Formula; Space group; Case; experimental value; Method; Remark; Result
ScSiO; R-3m; -; -; MS1; -; calculated smallest direct gap 1.287 eV
C3H5N3O4; Cc; at 6 GPa; -; DD-r2SCANH; -; calculated band gap 6.18 eV
ZnCdTaN₃; No. 8; -; -; PBEsol; -; median energy of the optical transitions 5.617 eV
Ni₇Ge; No. 187; biaxially strained by +3.6% in the (0001) plane; -; SevenNet-l3i5 (machine-learned potential); -; volume 11.6 Å³/atom
MgAs₄O₈; No. 2; -; -; rev-vdW-DF2; -; calculated band gap 1.10 eV
HfZr₂PtSe₈; No. 12; -; -; HSE06+D3(BJ); doubtful: it includes the strain energy of another functional's geometry; energy relative to the P2/m order 39.83 meV/atom
WTiSSe₃; No. 12; pressurized to 1.5 GPa; -; rev-vdW-DF2; -; density of states within about 0.4 eV of the Fermi level 0.616 states/eV per atom
ordered InP₀.₂₅Sb₀.₇₅; No. 160; -1.5% [0001] uniaxial strain; -; PET-OMat-S (machine-learned potential); -; "energy relative to the unstrained cell 1.846 meV/atom; uniaxial stress, positive in tension -1.128 GPa"
C4H6N2S4; P-1; at 1 GPa; -; r2SCAN+D3(BJ); -; calculated band gap 1.11 eV
monoclinic aluminium niobate; -; +1.6% [010] uniaxial strain; -; AM05; -; calculated band gap 3.44 eV
anatase (titania); -; -1.5% [100] uniaxial strain; unstrained TiO2 (anatase, I41/amd): smallest direct gap 3.5 eV; revM06; -; "calculated smallest direct gap 6.178 eV; median energy of the optical transitions 9.993 eV"
AuNi₅; No. 12; pressurized to 16 GPa; -; EAM (force field); -; volume 11.0 Å³/atom
SrTaSbO₆; No. 149; -; -; LMBJ; -; mean electron mass 0.91 m_e
Hf₄AuHgC₂; No. 187; -; -; PBEsol; -; volume 16.4 Å³/atom
Na3ScCl6; R-3; on the lattice of Na3LuCl6; -; HSE06+BSE; -; "binding energy of the lowest direct exciton 2.141 eV; energy of the lowest bright exciton 4.095 eV; refractive index at 589 nm with excitons 1.833"
GaB₂As₃; No. 186; biaxially strained by +1% in the (0001) plane; -; PBEsol; -; "density of states within about 0.4 eV of the Fermi level 0.100 states/eV per atom; energy relative to the unstrained cell 2.367 meV/atom; mean in-plane stress, positive in tension 2.350 GPa"